Q: What does RPBE + defect scattering theory give for Al3Lu (Pm-3m, cubic) (remark: not checked against measurements; this defect holds the excess only below a site fraction of about 8e-07 at 400 °C)?
A: The residual resistivity per at.% of excess Lu (dilute limit, with Al vacancy as the compensating defect) is 45.6 μΩ cm.